Q: What does r2SCAN on HSE06 geometries give for cobalt substituting for titanium (Co$_\text{Ti}$) in anatase O$_2$Ti (charge -2, spin 3/2, about C2 symmetry, nucleus: Ti with 6 O at 1.83 to 2.00 Å, 3.76 Å from the atom with the most spin, mean of 2 alike)?
A: The N↑ − N↓ in the atom's Voronoi cell is 0.016 electrons.

Task: estimate the r2SCAN+rVV10 on r2SCAN geometries result for an Co atom inserted into amorphous La$_2$Hf$_2$O$_7$ (q = +3, midgap Fermi level, mean over the most stable site in each supercell) (remark: not checked against measurements; a learned potential made the glass; the glass settled further in some cells).
Answer: insertion energy relative to bulk Co 1.57 eV and solution energy (atomic Co reference) -3.32 eV

Q: What does rev-vdW-DF2//r2SCAN+rVV10 give for the reaction Zr(NMe2)* + F* + HNMe2(g) → Zr(NMe2)2* + HF(g) at a top Zr atom (originally bonded to 6 F; already out on the surface, 6.4 Å from its lattice site) on ZrO$_2$($\bar{1}$11) (monoclinic, fluorinated surface, 18.0 F/nm²) (1.33 nm² cell of a rebuilt version of the surface) (remark: not checked against measurements; includes a rearrangement of the surface; the surface has many rebuilt forms, and lower ones may exist; the surface is metastable, as it has a lower form)?
A: The energy of reaction for ligand uptake is 0.92 eV.

Task: estimate the r2SCAN+rVV10//rev-vdW-DF2 result for the reaction Si2H6* → 2 SiH3* on Ni-terminated δ-Ni2Si(100) (axes b < a < c) precovered with 13.4 Si per nm² (1.05 nm² surface supercell) (remark: the same calculation in rev-vdW-DF2 missed its lab check on clean surfaces' barriers).
Answer: forward activation barrier from the adsorbed reactant 1.26 eV and transition-state energy relative to the gas-phase reactant 0.82 eV